crystal & space group & case & functional & remark & result \\
\hline
Al$_3$Sc & Pm-3m & Ge substituting for Sc at the (111) antiphase boundary, displacement vector 1/2[1-10], relative to its bulk site & r2SCAN (VASP) & not checked against measurements; the reference site may not be converged & relative energy of the site adjacent to 11 Al and 1 Sc atoms at a distance of 1.2 Å from the middle of the fault -1.060 eV; site energy at 3.5 Å from the fault center with 12 Al neighbors -0.348 eV; site energy at 5.9 Å from the fault center with 12 Al neighbors -0.070 eV; site energy at 8.3 Å from the fault center with 12 Al neighbors -0.092 eV \\
monoclinic HfO$_2$ & - & yttrium–tantalum complex (YHf–TaHf), charge -1, spin 1/2, about C1 symmetry, nucleus: Hf with 7 O at 2.04 to 2.24 Å, 3.41 Å from the atom with the most spin & r2SCAN on HSE06 geometries & - & net spin within the atom's Voronoi cell 0.011 electrons \\
gaseous Y(NEtMe)2 & - & name: bis(ethylmethylamido)yttrium & ωB97M-V//ωB97X-D3(BJ) & not checked against measurements & AEA 0.74 eV \\
the reaction Ta(CH3O)5(NH)* → Ta(CH3OH)(CH3O)4N* on N-terminated ε-TaN(10-11) & - & - & r2SCAN+rVV10//rev-vdW-DF2 & the same calculation in rev-vdW-DF2 missed its lab check & activation barrier relative to the adsorbed reactant 1.22 eV \\
aqueous-phase oxidation of Si(OH)$_3$-Ge(SiH$_3$)$_3$ (a model cluster for SiGe) with H$_2$O$_2$ at the Si-Ge bond & - & extra explicit H2O: 3, etchant: 1 mol/L, path: alternative to lowest found, mechanism: multistep oxidation & PBE0-D3(BJ)/SMD//B3LYP-D4 & this method missed its lab check; ωB97M-V's barriers for Ge and SiGe are far above those from measured etch rates & Gibbs energy of activation at 25 °C taken as the largest increase from the reactants or any preceding minimum 84.3 kJ/mol \\
antipolar orthorhombic (Pbca) Hf$_{0.75}$Zr$_{0.25}$O$_2$ doped with 6.25 cat.% La, charge-compensated by oxygen vacancies on 1.56% of the O sites & - & unstressed, disorder represented by a single Hf$_{23}$Zr$_7$La$_2$O$_{63}$ quasirandom cell & r2SCAN+rVV10 & not checked against measurements & smallest pseudocubic lattice constant 5.029 angstrom; intermediate pseudocubic lattice parameter 5.100 angstrom; longest pseudocubic lattice constant 5.260 angstrom \\
amorphous In-Zn oxide (In:Zn = 1:3) & - & Zn atom (bonded to 5 O; 2.73 Å from the defect) at an O vacancy with one H 2.2 Å away (charge -1; as H on metal; the missing O was bonded to 1 In and 3 Zn; the metals nearest to the vacant site are Zn at 1.6 Å, In at 1.9 Å, Zn at 2.1 Å, Zn at 2.2 Å and Zn at 3.2 Å) & LAK on r2SCAN geometries & such values missed their lab check; a learned potential made the glass; the structure isn't a minimum in HSE06; it may ionize in a larger cell; metals trap two of the electrons, and in HSE06 such forms are almost never as stable as charge +1 & C_Q (e²qQ/h) of ⁶⁷Zn 12.4 MHz \\
α-Al2O3 & R-3c & Pt on Al's site, net spin 1 μB at charge 0 and 2 μB at charge -1 & HSE06 & such values missed their lab check & energy released on relaxing charge state 0 from the equilibrium geometry of charge state -1 to its own 1.63 eV; S$_{HR}$ in charge state 0, from the geometry of charge state -1 29; effective vibrational energy ħΩ of the charge 0 state along the 0/-1 configuration coordinate 49 meV; energy released on relaxing charge state -1 from the equilibrium geometry of charge state 0 to its own 1.73 eV; S$_{HR}$ in charge state -1, from the geometry of charge state 0 33; effective vibrational energy ħΩ of the charge -1 state along the 0/-1 configuration coordinate 45 meV \\
α-cristobalite SiO2(101) with 4.9 single silanols per nm² & - & band of the Si-O stretch of OH bonded to Hf and Si (mixed with the bend of OH bonded to Si; motion of the slab's own bonds; 2 modes per cell) at the reacting site after the step O-HfCl3* + H2 → O-HfHCl2* + HCl (earlier: HfCl4 binds at O-H and loses Cl as HCl), 1.6 nm² cell & r2SCAN+rVV10 & the product may have lower forms & average interatomic distance in the bonds that stretch 1.675 angstrom; longitudinal interatomic force constant (Cartesian IFC) of the bond 18.5 eV/Å² \\
amorphous indium gallium zinc oxide with an atomic ratio of In:Ga:Zn = 3:1:1 & - & O atom (bonded to 2 In, 1 Ga and 1 Zn at 1.91 to 2.21 Å), defect-free, melt-quenched sample 5 & HSE06 on r2SCAN geometries & such values missed their lab check; a learned potential made the glass & C_Q(¹⁷O) 3.22 MHz \\
amorphous indium gallium zinc oxide with an atomic ratio of In:Ga:Zn = 3:1:2 & - & O atom (neighbours Ga at 1.88 Å (which has 3 O), Ga at 1.90 Å (4 O), Ga at 1.95 Å (4 O); 2.96 Å from the defect) at an O vacancy with one H 2.2 Å away (charge 0; as H on metal; the missing O was bonded to 2 In and 1 Ga; the metals nearest to the vacant site are Ga at 1.7 Å, In at 2.0 Å, In at 2.4 Å, Ga at 3.4 Å and Zn at 3.5 Å) & HSE06 on r2SCAN geometries & not checked against measurements; a learned potential made the glass; this form is never the stable one in HSE06 & ¹⁷O isotropic hyperfine coupling constant -45.9 MHz; smallest-magnitude ¹⁷O A-tensor principal component -37.2 MHz; ¹⁷O hyperfine coupling A$_{yy}$ (intermediate-magnitude principal value) -37.7 MHz; ¹⁷O HFC tensor principal value of greatest magnitude -62.8 MHz \\
dangling bond of O3≡Si• type near the Si(110)/SiO$_2$ interface & - & 4.3 Å into the amorphous SiO2 from interface 2, total charge 0, reaction: Si-H + H2O → Si-OH + H2 & r2SCAN & one path at one site in one model; may include a change elsewhere in the stack; not checked against measurements & E$_{TS}$ − [E(neutral passivated site) + E(H$_2$O, gas)] 1.22 eV; final-state energy E$_{FS}$ measured from the neutral passivated site and gas-phase H$_2$O at infinite separation -0.92 eV \\
SiC & F-43m & substitutional N on the C site at the Si-core 90° Shockley partial, Burgers vector 1/6⟨112⟩, line along ⟨110⟩, glide plane (111), core structure: glide set, with the double-period reconstruction, one defect per 12.3 Å of line & r2SCAN & - & nearest-neighbor distance of N in bulk, q = +1 1.91 angstrom; Löwdin partial charge of N in the bulk for the +1 charge state -0.86 e \\
indium zinc oxide (amorphous, 5 In per 1 Zn) & - & O atom (bonded to 3 In and 1 Zn at 2.10 to 2.20 Å), defect-free, melt-quenched sample 6 & r2SCAN & such values missed their lab check; a learned potential made the glass; the sign means little, as η is near 1 & C_Q(¹⁷O) -1.20 MHz; η$_Q$ 0.97 \\
wurtzite AlN & P63mc & Si on Al's site next to Ti on Al's site, charge +1, spin 1/2, about C1 symmetry, nucleus: Al with 4 N at 1.88 to 1.89 Å, 3.13 Å from the atom with the most spin & DD-PBE0 on HSE06 geometries & the isotropic part lacks core polarization & isotropic ²⁷Al HFCC 8.94 MHz; ²⁷Al anisotropic hyperfine constant b (A∥ = a + 2b) 1.12 MHz \\
BH$_2$OC(CF$_3$)(CHC(CF$_3$)(O))/Rh(100) & - & - & detailed balance with unit sticking on optB88-vdW//rev-vdW-DF2 & the same calculation in rev-vdW-DF2 missed its lab check on binding energies; a lower, chelated state may have been missed; some starts fell apart, so it may be short-lived & log₁₀ of the desorption rate coefficient in s⁻¹ at 200 °C -9.3; log₁₀ of the desorption rate coefficient in s⁻¹ at 300 °C -4.5; log₁₀ of the desorption rate coefficient in s⁻¹ at 400 °C -1.1 \\